DFT results

Crystal  Symmetry  Case  Functional  Calculated ε(lowest unoccupied) − ε(highest occupied) [eV]
monoclinic Sb4Te3  C2/m, #12  -  LDA (VWN)  0.000
Ga3AsSb2  Pmm2  neutral Sb vacancy (site 2 of 3), 24-atom cell  DFT (LDA)  0.000